Simulation summary

Ru<sub>3</sub>Al<sub>2</sub>Sn [P-3m1, No. 164], at the lattice parameters of Fe<sub>3</sub>Al<sub>2</sub>Sn; optB88-vdW; near-Fermi-level density of states (DOS, window half-width ≈ 0.2 eV): 0.590 states/eV per atom